{"compound": "AgCuAl6", "space_group": "P4/mmm", "method": "OFR2", "density of states within about 0.2 eV of the Fermi level [states/eV per atom]": 0.358}
{"compound": "CrSe4Te2W2", "space_group": "#156", "system": "under uniaxial strain of -1.2% in the [0001] direction", "method": "r²SCAN+rVV10", "remark": "not the ground state; doubtful", "energy relative to the unstrained cell [meV/atom]": 0.445, "uniaxial stress, positive in tension [GPa]": -0.550}
{"compound": "B4Nb3", "space_group": "#71", "system": "applied [010]–[001] shear of +3%", "method": "PBEsol", "calculated band gap [eV]": 0.0, "measured": "unstrained B4Nb3 (Immm): band gap 0 eV (metallic, no gap)"}
{"compound": "Ca2NBr (calcium nitride bromide)", "space_group": "#160", "method": "r²SCAN", "calculated band gap [eV]": 2.9}